r2SCAN+rVV10 gives Th2CBr2 (space group R-3m) a calculated band-gap energy of 0.00 eV. DFT (r2SCAN) predicts that Zn8Al16O31 (space group R3m) has a ρ of 4.59 g/cm³, a formation energy with respect to competing phases of 46 meV per atom and an atomization energy per atom of 5.70 eV atom⁻¹.